First-principles data

Compound	Space group	System	Method	Result
Zr₂PtGe₂	P4/mbm	-	r²SCAN+SOC	density of states within about 0.2 eV of the Fermi level 0.470 states/eV per atom
(001) V₆Mo₂Mn surface	C2/m	12.6 Å slab	DFT-LDA	theoretical band gap 0.00 eV
HfZr₄CN₄	Imm2	-	r2SCAN meta-GGA	volume 12.2 Å³ per atom
(110) Co₄PtNi₄ surface	I4/mmm	10.6 Å slab	DFT (PBEsol)	net magnetic moment 1.12 μB per atom